When amorphous Ta73Zr27 oxide is calculated with r2SCAN with HSE06's shift (remark: a learned potential made the glass), the calculated Tauc-plot optical bandgap is 4.71 eV and the real part of the refractive index at 633 nm is 2.150.
When glassy Ta0.52Al0.48O2.02 is calculated with r2SCAN with HSE06's shift (remark: a learned potential made the glass), the calculated Tauc-plot optical bandgap is 4.88 eV and the real part of the refractive index at 633 nm is 1.919.
We ran r2SCAN with HSE06's shift on glassy Si0.62Al0.26Li0.12O1.69 (remark: a learned potential made the glass) and found that its calculated Tauc-plot optical bandgap is 6.70 eV and its real part of the refractive index at 633 nm is 1.517.
When amorphous B62Al33Zr5 oxide is calculated with r2SCAN with HSE06's shift (remark: a learned potential made the glass), the calculated Tauc-plot optical bandgap is 5.49 eV and the real part of the refractive index at 633 nm is 1.574.
When glassy AlSiOxNy (Al:Si = 54:46, O:N = 89:11) is calculated with r2SCAN with HSE06's shift (remark: a learned potential made the glass), the calculated Tauc-plot optical bandgap is 5.90 eV and the real part of the refractive index at 633 nm is 1.638.
When amorphous Al86Zr14 oxide is calculated with r2SCAN with HSE06's shift (remark: a learned potential made the glass), the calculated Tauc-plot optical bandgap is 5.55 eV and the real part of the refractive index at 633 nm is 1.785.
We ran r2SCAN with HSE06's shift on glassy Al0.38Hf0.3La0.19Mg0.13O1.585 (remark: a learned potential made the glass) and found that its calculated Tauc-plot optical bandgap is 5.77 eV and its real part of the refractive index at 633 nm is 1.895.
When glassy Bi0.67Si0.28Ti0.05O1.665 is calculated with r2SCAN with HSE06's shift (remark: a learned potential made the glass), the calculated Tauc-plot optical bandgap is 3.73 eV and the real part of the refractive index at 633 nm is 2.144.
When glassy Ge0.21As0.42Se0.37 is calculated with r2SCAN with HSE06's shift (remark: a learned potential made the glass; this method failed a lab check: Tauc gap, between like materials), the calculated Tauc-plot optical bandgap is 1.13 eV.
We ran r2SCAN with HSE06's shift on amorphous Al70Hf19Ti11 oxide (remark: a learned potential made the glass) and found that its calculated Tauc-plot optical bandgap is 4.58 eV and its real part of the refractive index at 633 nm is 1.843.
We ran r2SCAN with HSE06's shift on amorphous Sr47Zr38Hf15 oxide (remark: a learned potential made the glass) and found that its calculated Tauc-plot optical bandgap is 5.24 eV and its real part of the refractive index at 633 nm is 1.945.
When glassy Ge0.27Sb0.4Te0.33 is calculated with r2SCAN with HSE06's shift (remark: a learned potential made the glass; this method failed a lab check: Tauc gap, between like materials), the calculated Tauc-plot optical bandgap is 0.334 eV.
When glassy Hf0.89Zr0.11Ox is calculated with r2SCAN with HSE06's shift (remark: a learned potential made the glass), the calculated Tauc-plot optical bandgap is 5.35 eV and the real part of the refractive index at 633 nm is 2.106.
We ran r2SCAN with HSE06's shift on glassy Si0.43Se0.36S0.21 (remark: a learned potential made the glass; this method failed a lab check: Tauc gap, between like materials) and found that its calculated Tauc-plot optical bandgap is 2.41 eV.
When glassy SiZrOxNy (Si:Zr = 78:22, O:N = 71:29) is calculated with r2SCAN with HSE06's shift (remark: a learned potential made the glass), the calculated Tauc-plot optical bandgap is 4.03 eV and the real part of the refractive index at 633 nm is 1.819.
We ran r2SCAN with HSE06's shift on glassy Sn0.35Zr0.28Zn0.21In0.16O1.71 (remark: a learned potential made the glass) and found that its calculated Tauc-plot optical bandgap is 3.24 eV and its real part of the refractive index at 633 nm is 2.079.